neodymium dioxymonocyanamide (Nd2O2(CN2)) (#164) | r2SCAN meta-GGA | ratio of bulk to shear moduli (K/G) 5.04 | longitudinal elastic wave velocity (vl) 5.21 km s⁻¹ | transverse wave speed cT 2.06 km s⁻¹ | Debye sound velocity vD 2.34 km s⁻¹ | TD 278 K | minimum lattice thermal conductivity 0.83 W/mK